Calculated properties

Crystal; Functional; Volume [Å³ per atom]
chalcopyrite MgSiAs2; PET-OMat-S (machine-learned potential); 24